body-centered cubic Mo by LAK => density of states within about 0.2 eV of the Fermi level 0.533 states/eV per atom, mean Fermi velocity 8.228 10⁵ m/s, shear modulus (Hill average) 115.7 GPa, Young's modulus (Hill average) 299.8 GPa, elastic constant C11 452.2 GPa, elastic constant C12 140.8 GPa [measured: shear modulus 125.6 GPa (bcc, polycrystal, 298 K), Young's modulus 331 GPa (wire filament), C11 460 GPa (bcc, single crystal, 298 K), C12 176 GPa (bcc, single crystal, 298 K)]